According to HSE, zinc selenate (Cmcm, orthorhombic) has a calculated direct gap E_g^dir of 4.58 eV. At the HSE level, Cs2CdTiSe4 (Imm2, orthorhombic) shows a calculated direct gap E_g^dir of 2.98 eV. At the HSE level, ScTaO2F4 (Amm2, orthorhombic) shows a calculated direct gap E_g^dir of 4.85 eV. At the HSE level, TlYTe2 (R3m, rhombohedral) shows a calculated direct gap E_g^dir of 2.24 eV. According to HSE, SrBrCl (P-62m) has a calculated direct gap E_g^dir of 5.63 eV. At the HSE level, RbP4O6Br (P6/mmm, hexagonal) shows a calculated direct gap E_g^dir of 4.21 eV. At the r2SCANh level, tungsten(V) oxytribromide (C2, monoclinic) shows a calculated direct gap E_g^dir of 1.38 eV and a density ρ of 5.41 g/cm^3. In the lab, WOBr3 (phase not stated) shows a density of 5.87 g/cm³. According to r2SCAN+rVV10, RaBe2Cl6 (C2, monoclinic) has a calculated direct gap E_g^dir of 5.85 eV. According to HSE, Ba2NiTiO5 (P4/mmm) has a calculated direct gap E_g^dir of 3.20 eV. According to HSE, LiCa2Ta3O10 (I-4m2) has a calculated direct gap E_g^dir of 4.19 eV, a density ρ of 6.24 g/cm^3 and a formation energy with respect to competing phases of 77 meV per atom. At the optB86b-vdW level, arsenopyrite-type RuSbTe shows a calculated direct gap E_g^dir of 0.72 eV. In the lab, it shows a band gap of 0.5 eV. According to HSE, Rb2TaNbO6 (C2/m, monoclinic) has a calculated direct gap E_g^dir of 4.81 eV.